Within SevenNet-0 (machine-learned potential), Cu incorporated on the Au sublattice in monoclinic TiAu$_{4}$ (C2/m) (1 in 24) is found to have a substitution energy E$_{sub}$ of 0.05 eV.
In incorporated on the Ge sublattice (next to 1 Ge and 3 Si) in monoclinic Ge$_{2}$Si$_{3}$ (C2/m) (1 in 12) was studied in SevenNet-l3i5 (machine-learned potential), where its substitution energy E$_{sub}$ equals 0.75 eV.
Bi incorporated on the Te sublattice in trigonal MoSTe (P-3m1) (1 in 8) was studied in r2SCAN (remark: doubtful: it includes the strain energy of another functional's geometry), where its substitution energy E$_{sub}$ equals 1.11 eV.
Within r2SCAN, Bi incorporated on the Sn sublattice in tetragonal SnSiO$_{4}$ (P-42$_{1}$m) (1 in 4) is found to have a substitution energy E$_{sub}$ of 3.86 eV.